When Au₂Ag (Immm) is calculated with DFT (PBEsol), the average volume per atom is 16.8 A^3/atom.
We ran r2SCAN meta-GGA on the hcp osmium(101̄0) surface (slab thickness = 11.8 Å) (remark: doubtful: it includes the strain energy of another functional's geometry) and found that its surface energy per unit area is 3.68 J/m².